{"compound": "bimolecular gas-phase exchange TaI₅ + TiCl₄ → TaClI₄ + TiCl₃I", "method": "PW6B95-D3(BJ)//ωB97X-D3(BJ)", "remark": "not checked against measurements", "transition-state enthalpy at 298 K (relative to the separated reactants, singlet path, step 1 of 2) [kJ/mol]": -24.3}
{"compound": "the aqueous cleavage of the Si-O bond of SiF3-OSiH3 (a cluster model of SiO2) by acid hydrolysis with H3O⁺", "system": "no further explicit waters, etchant at 1 mol/L, associative path", "method": "DLPNO-CCSD(T)/CBS//B3LYP-D4 plus ωB97M-V/SMD solvation", "remark": "this method missed its lab check; with so few waters the separated reactants lie too high, so the etchant seems too reactive", "Gibbs energy of the first transition state relative to the separated reactants (Si-O forms and H transfer, 25 °C) [kJ/mol]": 115.1, "Gibbs energy of the intermediate relative to the separated reactants (adduct, 25 °C) [kJ/mol]": 73.2, "Gibbs energy of the second transition state relative to the separated reactants (Si-O breaks and H transfer, 25 °C) [kJ/mol]": 113.9, "Gibbs energy of the product complex relative to the separated reactants (25 °C) [kJ/mol]": 54.9}
{"compound": "InGaZnO4", "system": "recoiling O atom, layered, Ga/Zn-ordered structure, axes b < a < c, bonded to 2 Ga and 2 Zn, 182-atom cell at 0 K, kicked about 3° off the line of one of its bonds, away from that neighbour, 62° from pointing at a bonded neighbour, 102° from the c axis, on a line that passes 1.0 Å from the O atom 4.2 Å ahead, one trajectory after a recoil of 15.7 eV", "method": "r²SCAN molecular dynamics", "remark": "may be off, as a trajectory didn't conserve energy well", "kinetic energy of the struck atom (at 313.59 fs) [eV]": 0.04, "kinetic energy of the struck atom (at 467.34 fs) [eV]": 0.00}
{"compound": "bare W₂N(001) crystallizing in the tetragonal β-Mo₂N type", "system": "ordered monolayer of the thiol C12H26S (R-SH → RS* + ½ H2, R = dodecyl), molecular coverage 3.64 nm⁻², 2 per periodic cell", "method": "rev-vdW-DF2", "number of gauche bonds in the tails [per cell]": 0, "mean number of bonds to the surface [per molecule]": 3, "mean bond length from the molecule's S to the surface's W [Å]": 2.72}
{"compound": "substrate-free ZrO₂ film 6 cation layers thick, cut parallel to the (1̄11) plane of the monoclinic P21/c crystal", "system": "1 Zr of the outermost cation layer replaced by Mg, with 1 O vacancy, per 44 Å² cell, no adsorbates", "method": "one-shot HSE06 on r²SCAN+rVV10 orbitals and geometries", "remark": "not checked against measurements; the k-mesh can miss a band edge", "ionisation energy (face near the dopants) [eV]": 7.35, "ionisation energy (far face) [eV]": 7.59, "electron affinity (face near the dopants) [eV]": 2.26, "electron affinity (far face) [eV]": 2.50, "theoretical band gap (counting any surface states) [eV]": 5.10}
{"compound": "the aqueous cleavage of the Si-O bond of Si(OH)2F-OH by H2F3⁻", "system": "3 further explicit waters, etchant at 1 mol/L, associative path", "method": "DLPNO-CCSD(T)/CBS//B3LYP-D4 plus ωB97M-V/SMD solvation", "remark": "this method missed its lab check; the change with temperature is unreliable", "log10 of the Eyring rate per bond in s⁻¹ (80 °C, 1 mol/L of etchant)": 6.2}
{"compound": "SrZrO₃–BaZrO₃ perovskite superlattice with (111) orientation", "system": "period of 2 + 2 cation planes, relaxed to zero stress", "method": "LDA", "remark": "not checked against measurements", "energy relative to 0.5 perovskite SrZrO3 + 0.5 perovskite BaZrO3 [meV per formula unit]": 51.5}
{"compound": "silylated SiO₂ (α-cristobalite, (101) face) with 2.4 –OSi(CH₃)₃ and 2.4 residual OH per nm²", "system": "N atom (in a molecule with no bond to the surface; bonded to 2 C and Zr; one of 3 alike) of intact adsorbed ZrCp(NMe2)3, θ = 0.61 nm⁻²", "method": "HSE06 ΔSCF on r²SCAN+rVV10 geometries", "remark": "not checked against measurements; one of several forms of this termination", "core-level N 1s binding-energy shift (relative to N bonded to 2 C and Zr in gaseous ZrCp(NMe2)3, a mean over 3 such atoms) [eV]": -0.74}
{"compound": "acid dissociation [Sn(NH₂OH)(H₂O)₄]²⁺ ⇌ [Sn(NH₂OH)(OH)(H₂O)₂]⁺ + H₂O + H⁺ in water", "system": "ligand, in any protonation state: hydroxylamine", "method": "r²SCAN-D4/SMD//B3LYP-D4 with no outer waters and a literature proton hydration energy", "remark": "the same calculation in ωB97M-V/SMD missed its lab check; the method's mean absolute error on like measurements is 4.0 log units", "pKa at 25 °C": -1.0}
{"compound": "amorphous Ga-Zn oxide (Ga:Zn = 5:1)", "system": "O atom (bonded to 3 Ga; 3.08 Å from the defect) at an O vacancy holding two H (charge 0; as two H on metals; the missing O was bonded to 2 Ga and 1 Zn; nearest metals Ga at 1.7 Å, Ga at 1.9 Å, Zn at 2.0 Å, Ga at 3.0 Å and Ga at 3.2 Å)", "method": "r2SCAN", "remark": "such values missed their lab check; a learned potential made the glass", "quadrupole coupling C_Q of ¹⁷O [MHz]": 6.48, "field-gradient asymmetry η": 0.12}
{"compound": "EtCp release from Al(CH3CH(CH2)CH3)2(EtCp)* to Al(CH3CH(CH2)CH3)2* on RuAl(110) terminated by both Al and Ru, with the EtCp remaining adsorbed as EtCp*", "method": "harmonic transition-state theory on rev-vdW-DF2", "remark": "this method missed its lab check on barriers; an adsorbate's ring lies on the surface, and has nearly left its metal", "log10 of the forward rate constant in s⁻¹ (200 °C)": 10.8, "log10 of the forward rate constant in s⁻¹ (300 °C)": 11.4, "log10 of the forward rate constant in s⁻¹ (400 °C)": 11.8}
{"compound": "clean (001) face of HfO₂ in the monoclinic phase", "system": "surface Hf atom (bonded to 6 O, and to C of the adsorbate; 0.8 Å below the adsorbate-free surface's top heavy atom) beside reacted AlEt3 (split into C4H10Al (on Hf and O) and C2H5 (on Hf)), θ = 0.95 nm⁻²", "method": "r²SCAN+rVV10", "remark": "the surface is metastable, as it has a lower form; other products may be lower", "shortest bond length Hf-O [Å]": 2.02, "longest bond length Hf-O [Å]": 2.43, "bond length Hf-C (to the adsorbate) [Å]": 2.60}